Calculated properties

r²SCAN run on barium tin antimonide (Ba₂Sn₃Sb₆) in Pnma, #62 finished: non-SOC r2SCAN band gap = 0.16 eV